Relaxed structures from a DFT study of interstitial Fe at the 90° Shockley partial in Ge (Fd-3m)

They can include metastable forms and reference structures, such as a clean host or a free molecule. Learned potentials proposed many of the starting structures, and made any amorphous part.

The defect in the dipole's cell (FeGe576, charge +1, net moment 3 μB), relaxed in r2SCAN:
577
Lattice="19.6782 -19.7375 0.0104 21.9969 19.7375 -0.0297 0 0 16.0607" pbc="T T T"
Ge 20.507 -16.855 0.015
Ge 22.788 -16.018 0.013
Ge 15.74 -13.564 0.012
Ge 22.697 -13.56 0.01
Ge 18.058 -12.737 0.014
Ge 24.975 -12.694 0.007
Ge 11.015 -10.285 0.017
Ge 18.022 -10.27 0.01
Ge 24.948 -10.252 0.003
Ge 20.344 -9.454 0.008
Ge 20.369 -6.992 0.008
Ge 27.271 -6.996 -0.005
Ge 15.73 -6.161 0.002
Ge 22.696 -6.174 0.005
Ge 29.577 -6.194 0.017
Ge 8.612 -6.142 0.009
Ge 8.526 -3.666 -0.002
Ge 15.825 -3.692 0.003
Ge 22.787 -3.712 0.005
Ge 29.617 -3.747 0.026
Ge 25.146 -2.96 0
Ge 3.829 -2.876 0.021
Ge 18.195 -2.886 0.002
Ge 18.491 -0.432 0.01
Ge 1.129 0.415 0.031
Ge 20.818 0.412 -0.01
Ge 35.537 2.818 0.002
Ge 7.673 2.918 -0.005
Ge 21.113 2.86 0.002
Ge 14.354 3.02 0.016
Ge 30.759 3.624 0.047
Ge 23.449 3.718 -0.001
Ge 37.837 3.708 -0.004
Ge 16.656 3.766 0.003
Ge 30.671 6.119 0.016
Ge 16.718 6.202 0.006
Ge 23.609 6.181 -0.001
Ge 19.022 7.009 -0.002
Ge 25.947 6.99 0.002
Ge 33.021 6.95 -0.01
Ge 12.158 9.459 -0.014
Ge 19.046 9.457 0.001
Ge 25.981 9.458 -0.002
Ge 14.458 10.256 0.022
Ge 21.349 10.284 -0.007
Ge 28.318 10.264 0.01
Ge 21.315 12.741 -0.01
Ge 28.29 12.742 -0.004
Ge 16.72 13.507 -0.016
Ge 23.619 13.566 -0.011
Ge 23.523 16.026 -0.013
Ge 18.896 16.834 -0.016
Ge 3.494 -0.413 0.082
Ge 7.948 0.45 0.072
Ge 14.433 12.688 0.056
Ge 31.926 -2.986 0.151
Ge 13.918 0.643 0.275
Ge 32.49 -0.645 0.681
Ge 11.599 0.65 1.305
Ge 34.798 -0.63 1.724
Ge 11.041 3.003 1.841
Ge 12.197 -6.082 1.944
Ge 12.229 -3.577 1.875
Ge 8.716 7.067 1.937
Ge 17.053 -16.854 2.022
Ge 19.345 -16.014 2.024
Ge 19.238 -13.558 2.018
Ge 26.125 -13.527 1.999
Ge 14.514 -12.793 2.02
Ge 21.54 -12.733 2.015
Ge 14.504 -10.297 2.011
Ge 21.503 -10.276 2.012
Ge 28.378 -10.249 1.982
Ge 16.842 -9.465 2.02
Ge 30.69 -9.494 2.002
Ge 9.842 -9.434 2.026
Ge 23.807 -9.442 2.013
Ge 30.684 -7.075 2.009
Ge 16.871 -6.986 2.023
Ge 23.833 -6.991 2.013
Ge 9.843 -6.924 2.013
Ge 19.215 -6.177 2.019
Ge 26.146 -6.182 2.007
Ge 5.033 -3.687 2.034
Ge 19.313 -3.711 2.022
Ge 26.25 -3.729 2.028
Ge 35.224 -3.019 2.009
Ge 21.662 -2.889 2.014
Ge 28.554 -2.905 2.036
Ge 7.354 -2.825 2.043
Ge 14.672 -2.818 1.989
Ge 21.902 -0.433 1.997
Ge 28.801 -0.436 1.956
Ge 17.477 0.423 2.043
Ge 24.27 0.366 1.966
Ge 39.37 0.419 1.986
Ge 24.638 2.84 1.983
Ge 4.265 2.887 2.015
Ge 17.707 2.88 2.018
Ge 34.201 3.536 2.006
Ge 20.028 3.709 2.017
Ge 27.1 3.666 1.983
Ge 6.509 3.769 1.98
Ge 13.27 3.9 1.997
Ge 27.125 6.15 1.993
Ge 34.17 6.057 1.996
Ge 20.141 6.165 2.007
Ge 13.297 6.305 2.01
Ge 29.497 6.925 2.042
Ge 15.607 7.036 2.014
Ge 22.46 6.999 2.007
Ge 29.509 9.432 2.016
Ge 15.61 9.463 2.025
Ge 22.498 9.461 2.004
Ge 17.902 10.281 2.008
Ge 24.819 10.285 2.005
Ge 17.865 12.725 2.007
Ge 24.794 12.751 2.001
Ge 20.152 13.555 2
Ge 27.115 13.582 2.003
Ge 20.053 16.006 1.991
Ge 22.33 16.847 1.992
Ge 22.018 19.309 2.002
Ge 32.971 -6.281 2.102
Ge 15.166 -0.386 2.087
Ge 4.669 0.435 2.088
Ge 31.752 2.752 2.142
Ge 32.959 -3.858 2.161
Ge 7.083 -0.354 2.197
Ge 31.106 0.349 2.413
Ge 11.735 -0.356 3.608
Ge 35.764 0.352 3.828
Ge 11.127 -2.764 3.911
Ge 38.178 -0.439 3.935
Ge 27.658 0.381 3.936
Ge 9.886 3.855 3.863
Ge 9.873 6.278 3.921
Ge 20.516 -16.851 4.032
Ge 22.794 -16.01 4.032
Ge 15.733 -13.583 4.022
Ge 22.692 -13.56 4.024
Ge 18.053 -12.75 4.024
Ge 24.979 -12.729 4.017
Ge 11.008 -10.302 4.029
Ge 18.023 -10.284 4.022
Ge 24.94 -10.286 4.016
Ge 20.344 -9.463 4.02
Ge 27.233 -9.471 3.999
Ge 13.337 -9.429 4.01
Ge 20.374 -7.001 4.02
Ge 27.237 -7.045 4.013
Ge 13.349 -6.924 3.986
Ge 29.543 -6.304 4.01
Ge 22.694 -6.172 4.018
Ge 8.682 -6.053 4.032
Ge 15.711 -6.133 4.028
Ge 29.571 -3.897 4.025
Ge 36.336 -3.772 4.043
Ge 15.781 -3.651 4.036
Ge 22.795 -3.715 4.016
Ge 8.668 -3.532 4.024
Ge 3.799 -2.887 4.031
Ge 18.175 -2.868 4.032
Ge 25.116 -2.89 4.014
Ge 3.475 -0.423 4.037
Ge 25.348 -0.434 3.993
Ge 1.149 0.424 4.011
Ge 20.848 0.414 4.047
Ge 28.174 2.805 4.042
Ge 35.503 2.823 3.987
Ge 14.288 2.909 3.982
Ge 21.166 2.866 4.009
Ge 7.621 3.018 4.014
Ge 16.6 3.713 4.021
Ge 23.52 3.706 4.017
Ge 37.821 3.686 3.992
Ge 16.695 6.167 4.02
Ge 23.627 6.174 4.003
Ge 33.005 6.926 4.013
Ge 19.005 6.985 4.014
Ge 25.969 6.989 4.006
Ge 12.159 7.073 4.015
Ge 19.035 9.437 4.011
Ge 12.152 9.492 4.022
Ge 26.004 9.468 4.005
Ge 14.466 10.246 4.041
Ge 21.338 10.271 4.013
Ge 28.343 10.299 4.015
Ge 21.305 12.729 4.009
Ge 28.338 12.796 4.005
Ge 16.719 13.523 4.024
Ge 23.607 13.555 4.006
Ge 23.502 16.012 4
Ge 18.903 16.847 3.998
Ge 18.48 -0.414 4.092
Ge 14.027 0.447 4.065
Ge 30.65 6.083 4.084
Ge 14.449 12.667 4.076
Ge 31.802 -3.005 4.182
Ge 30.619 3.578 4.154
Ge 8.047 0.629 4.301
Ge 31.235 -0.654 4.719
Ge 10.356 0.641 5.343
Ge 28.913 -0.647 5.747
Ge 39.352 0.41 5.942
Ge 10.92 2.982 5.871
Ge 17.024 -16.864 6.035
Ge 19.326 -16.028 6.038
Ge 19.226 -13.569 6.035
Ge 26.124 -13.511 6.039
Ge 14.557 -12.741 6.028
Ge 21.53 -12.744 6.033
Ge 14.528 -10.263 6.015
Ge 21.493 -10.287 6.031
Ge 28.386 -10.26 6.002
Ge 23.796 -9.461 6.023
Ge 30.683 -9.459 6.036
Ge 9.839 -9.442 6.038
Ge 16.861 -9.448 6.026
Ge 16.889 -6.979 6.023
Ge 23.815 -7.014 6.026
Ge 30.678 -7.037 6.044
Ge 9.843 -6.937 6.035
Ge 19.23 -6.17 6.025
Ge 26.12 -6.21 6.018
Ge 12.191 -6.091 6.01
Ge 26.181 -3.774 6.023
Ge 5.015 -3.709 6.028
Ge 19.336 -3.709 6.025
Ge 12.217 -3.588 5.985
Ge 28.482 -3.025 6.007
Ge 21.683 -2.878 6.024
Ge 35.172 -2.922 6.028
Ge 7.316 -2.822 6.02
Ge 34.894 -0.454 5.95
Ge 21.977 -0.426 6.036
Ge 24.312 0.418 6.018
Ge 4.272 2.9 6.028
Ge 17.705 2.872 6.027
Ge 24.646 2.868 6.026
Ge 13.23 3.745 5.999
Ge 20.04 3.699 6.018
Ge 27.014 3.691 6.022
Ge 34.322 3.666 6.026
Ge 6.521 3.793 6.043
Ge 34.235 6.142 6.016
Ge 13.265 6.191 6.007
Ge 20.142 6.161 6.019
Ge 27.115 6.16 6.022
Ge 8.733 7.045 5.957
Ge 15.572 6.991 6.029
Ge 22.466 6.983 6.016
Ge 15.593 9.431 6.045
Ge 22.5 9.447 6.015
Ge 29.5 9.455 6.03
Ge 17.894 10.248 6.02
Ge 24.821 10.268 6.015
Ge 17.869 12.69 6.017
Ge 24.789 12.735 6.01
Ge 20.148 13.556 6.014
Ge 27.107 13.562 6.012
Ge 20.059 16.014 6.01
Ge 22.339 16.852 6.009
Ge 22.039 19.319 5.982
Ge 32.978 -6.266 6.088
Ge 32.955 -3.845 6.142
Ge 14.628 -2.815 6.069
Ge 6.801 -0.384 6.129
Ge 4.499 0.432 6.068
Ge 17.307 0.429 6.1
Ge 31.999 2.799 6.141
Ge 29.469 6.966 6.055
Ge 14.883 -0.347 6.205
Ge 32.615 0.386 6.431
Ge 10.225 -0.389 7.62
Ge 27.943 0.345 7.847
Ge 10.849 -2.802 7.916
Ge 36.041 0.381 7.924
Ge 9.888 3.842 7.912
Ge 20.509 -16.856 8.045
Ge 22.789 -16.018 8.044
Ge 15.739 -13.564 8.043
Ge 22.697 -13.56 8.04
Ge 18.057 -12.737 8.044
Ge 24.975 -12.694 8.037
Ge 11.01 -10.295 8.047
Ge 18.022 -10.27 8.04
Ge 24.948 -10.252 8.034
Ge 13.347 -9.454 8.025
Ge 20.344 -9.452 8.038
Ge 27.249 -9.435 8.009
Ge 13.376 -6.966 8.001
Ge 20.373 -6.99 8.039
Ge 27.269 -6.995 8.025
Ge 15.73 -6.16 8.033
Ge 22.697 -6.167 8.034
Ge 29.575 -6.192 8.047
Ge 8.612 -6.143 8.04
Ge 36.324 -3.796 8.011
Ge 8.526 -3.667 8.029
Ge 15.829 -3.691 8.033
Ge 22.801 -3.706 8.035
Ge 18.201 -2.881 8.032
Ge 25.133 -2.882 8.025
Ge 18.514 -0.428 8.039
Ge 25.519 -0.439 7.957
Ge 38.344 -0.436 7.985
Ge 20.848 0.416 8.019
Ge 28.219 2.811 7.985
Ge 35.531 2.819 8.034
Ge 7.672 2.918 8.025
Ge 21.152 2.868 8.03
Ge 14.358 3.02 8.046
Ge 23.498 3.704 8.026
Ge 37.832 3.708 8.026
Ge 16.663 3.766 8.033
Ge 30.655 6.09 8.044
Ge 16.72 6.202 8.036
Ge 23.612 6.164 8.028
Ge 9.865 6.263 7.965
Ge 33.003 6.937 8.02
Ge 12.162 7.04 8.008
Ge 19.025 7.007 8.028
Ge 25.952 6.977 8.031
Ge 25.984 9.446 8.028
Ge 12.158 9.461 8.016
Ge 19.047 9.455 8.031
Ge 21.351 10.281 8.023
Ge 28.317 10.262 8.04
Ge 21.315 12.739 8.021
Ge 28.29 12.74 8.026
Ge 16.72 13.507 8.015
Ge 23.619 13.566 8.019
Ge 23.523 16.026 8.017
Ge 18.895 16.834 8.015
Ge 29.611 -3.746 8.055
Ge 3.829 -2.876 8.051
Ge 3.494 -0.413 8.112
Ge 1.129 0.415 8.062
Ge 7.947 0.45 8.102
Ge 30.629 3.587 8.069
Ge 14.457 10.256 8.053
Ge 14.433 12.689 8.087
Ge 31.921 -2.985 8.183
Ge 13.916 0.644 8.305
Ge 32.484 -0.644 8.71
Ge 11.598 0.651 9.335
Ge 34.794 -0.631 9.753
Ge 12.23 -3.577 9.905
Ge 11.041 3.004 9.871
Ge 17.054 -16.854 10.05
Ge 19.238 -13.557 10.048
Ge 26.125 -13.526 10.029
Ge 14.509 -12.794 10.049
Ge 21.54 -12.732 10.045
Ge 14.503 -10.298 10.041
Ge 21.504 -10.275 10.042
Ge 28.378 -10.25 10.012
Ge 16.842 -9.464 10.05
Ge 30.689 -9.492 10.033
Ge 23.807 -9.441 10.043
Ge 30.682 -7.072 10.04
Ge 23.833 -6.99 10.04
Ge 9.843 -6.925 10.042
Ge 19.218 -6.173 10.048
Ge 26.143 -6.173 10.033
Ge 12.197 -6.082 9.973
Ge 26.236 -3.72 10.033
Ge 35.223 -3.019 10.039
Ge 21.67 -2.879 10.038
Ge 14.673 -2.817 10.017
Ge 21.959 -0.425 10.018
Ge 28.806 -0.45 9.985
Ge 24.332 0.4 9.962
Ge 39.37 0.419 10.016
Ge 4.266 2.886 10.045
Ge 17.718 2.88 10.047
Ge 24.672 2.85 10.008
Ge 34.181 3.532 10.03
Ge 27.061 3.65 10.017
Ge 20.042 3.707 10.04
Ge 6.509 3.769 10.01
Ge 13.27 3.9 10.025
Ge 27.134 6.131 10.026
Ge 34.165 6.053 10.023
Ge 20.145 6.164 10.037
Ge 13.297 6.305 10.04
Ge 15.607 7.037 10.043
Ge 22.465 6.995 10.034
Ge 8.716 7.067 9.967
Ge 29.51 9.429 10.045
Ge 22.5 9.458 10.035
Ge 17.903 10.281 10.038
Ge 24.821 10.282 10.032
Ge 17.865 12.725 10.036
Ge 24.795 12.749 10.03
Ge 20.152 13.555 10.03
Ge 27.115 13.582 10.033
Ge 20.053 16.006 10.021
Ge 22.33 16.847 10.022
Ge 22.018 19.309 10.032
Ge 19.346 -16.014 10.053
Ge 9.841 -9.435 10.056
Ge 16.873 -6.985 10.052
Ge 32.97 -6.281 10.133
Ge 5.033 -3.687 10.065
Ge 19.321 -3.706 10.051
Ge 28.547 -2.912 10.071
Ge 7.354 -2.826 10.073
Ge 15.168 -0.386 10.113
Ge 4.669 0.435 10.119
Ge 17.48 0.424 10.065
Ge 31.72 2.761 10.142
Ge 29.496 6.924 10.067
Ge 15.611 9.463 10.055
Ge 32.957 -3.857 10.19
Ge 7.083 -0.355 10.227
Ge 31.101 0.355 10.442
Ge 11.735 -0.356 11.637
Ge 11.127 -2.764 11.94
Ge 35.764 0.351 11.855
Ge 9.886 3.855 11.892
Ge 15.733 -13.583 12.05
Ge 24.979 -12.729 12.047
Ge 24.94 -10.285 12.045
Ge 20.344 -9.463 12.049
Ge 27.233 -9.47 12.027
Ge 13.337 -9.429 12.039
Ge 20.374 -7.001 12.049
Ge 27.236 -7.043 12.037
Ge 13.349 -6.924 12.016
Ge 29.543 -6.303 12.045
Ge 22.694 -6.172 12.046
Ge 22.794 -3.715 12.041
Ge 25.116 -2.89 12.032
Ge 25.348 -0.435 12.004
Ge 38.178 -0.439 11.965
Ge 1.149 0.424 12.041
Ge 27.657 0.382 11.961
Ge 35.503 2.823 12.003
Ge 14.289 2.909 12.01
Ge 21.163 2.865 12.048
Ge 7.621 3.017 12.044
Ge 16.6 3.713 12.045
Ge 23.515 3.707 11.998
Ge 37.821 3.686 12.017
Ge 16.696 6.167 12.05
Ge 23.628 6.176 12.039
Ge 9.873 6.278 11.952
Ge 33.005 6.926 12.041
Ge 19.005 6.985 12.041
Ge 25.972 6.986 12.029
Ge 12.159 7.074 12.044
Ge 19.035 9.437 12.041
Ge 26.005 9.466 12.034
Ge 21.338 10.271 12.041
Ge 28.343 10.299 12.043
Ge 21.305 12.729 12.038
Ge 28.338 12.795 12.035
Ge 23.607 13.555 12.035
Ge 23.502 16.012 12.029
Ge 18.903 16.847 12.028
Ge 20.516 -16.851 12.061
Ge 22.794 -16.01 12.062
Ge 22.692 -13.559 12.054
Ge 18.052 -12.75 12.053
Ge 11.009 -10.302 12.058
Ge 18.023 -10.284 12.051
Ge 8.682 -6.054 12.061
Ge 15.711 -6.133 12.057
Ge 29.571 -3.896 12.057
Ge 36.336 -3.773 12.072
Ge 15.781 -3.651 12.064
Ge 8.668 -3.532 12.054
Ge 3.799 -2.887 12.061
Ge 18.175 -2.868 12.058
Ge 3.475 -0.423 12.067
Ge 18.481 -0.414 12.112
Ge 14.027 0.447 12.091
Ge 20.851 0.412 12.052
Ge 28.174 2.805 12.061
Ge 30.65 6.083 12.109
Ge 12.152 9.492 12.051
Ge 14.466 10.246 12.071
Ge 14.449 12.667 12.105
Ge 16.719 13.523 12.054
Ge 31.801 -3.003 12.211
Ge 30.618 3.578 12.176
Ge 8.048 0.629 12.331
Ge 31.241 -0.649 12.745
Ge 10.356 0.641 13.373
Ge 28.915 -0.635 13.767
Ge 10.92 2.982 13.901
Ge 14.529 -10.262 14.044
Ge 28.386 -10.259 14.031
Ge 26.123 -6.216 14.045
Ge 12.191 -6.091 14.04
Ge 26.194 -3.779 14.031
Ge 12.216 -3.588 14.015
Ge 28.49 -3.016 14.044
Ge 21.674 -2.891 14.05
Ge 7.316 -2.822 14.05
Ge 34.9 -0.455 13.98
Ge 24.256 0.379 14.016
Ge 39.352 0.409 13.971
Ge 24.594 2.862 14.045
Ge 13.23 3.744 14.027
Ge 20.025 3.701 14.044
Ge 34.343 3.67 14.048
Ge 34.239 6.145 14.042
Ge 13.265 6.19 14.036
Ge 20.138 6.162 14.049
Ge 8.732 7.046 13.987
Ge 22.462 6.986 14.044
Ge 22.498 9.45 14.046
Ge 17.894 10.248 14.05
Ge 24.819 10.27 14.042
Ge 17.869 12.691 14.046
Ge 24.788 12.737 14.039
Ge 20.148 13.556 14.044
Ge 27.107 13.563 14.041
Ge 20.059 16.014 14.04
Ge 22.339 16.852 14.038
Ge 22.039 19.319 14.012
Ge 17.023 -16.864 14.062
Ge 19.325 -16.028 14.067
Ge 19.226 -13.568 14.065
Ge 26.124 -13.511 14.069
Ge 14.561 -12.74 14.057
Ge 21.531 -12.744 14.063
Ge 21.493 -10.287 14.061
Ge 23.796 -9.461 14.053
Ge 30.684 -9.461 14.067
Ge 9.841 -9.441 14.067
Ge 16.862 -9.449 14.056
Ge 16.886 -6.981 14.053
Ge 23.815 -7.013 14.054
Ge 30.68 -7.04 14.074
Ge 9.843 -6.936 14.064
Ge 32.979 -6.267 14.118
Ge 19.227 -6.175 14.055
Ge 5.015 -3.709 14.058
Ge 19.327 -3.715 14.054
Ge 35.173 -2.923 14.058
Ge 14.627 -2.816 14.097
Ge 21.924 -0.439 14.062
Ge 4.499 0.432 14.098
Ge 17.304 0.429 14.122
Ge 32.029 2.794 14.141
Ge 4.271 2.9 14.059
Ge 17.694 2.872 14.056
Ge 27.057 3.705 14.06
Ge 6.521 3.793 14.073
Ge 27.108 6.177 14.059
Ge 15.572 6.991 14.058
Ge 29.471 6.966 14.081
Ge 15.593 9.431 14.075
Ge 29.499 9.457 14.06
Ge 32.956 -3.845 14.17
Ge 6.802 -0.384 14.159
Ge 14.881 -0.347 14.232
Ge 32.621 0.381 14.462
Ge 10.226 -0.389 15.65
Ge 10.849 -2.801 15.947
Ge 27.988 0.398 15.869
Ge 9.889 3.842 15.942
Ge 27.25 -9.436 16.039
Ge 13.376 -6.963 16.031
Ge 36.325 -3.796 16.041
Ge 25.416 -0.511 15.996
Ge 38.347 -0.437 16.015
Ge 36.044 0.379 15.954
Fe 25.94 1.916 15.962
Ge 28.356 2.915 16.019
Ge 9.865 6.264 15.996
Ge 12.163 7.038 16.039
Ge 13.351 -9.45 16.055
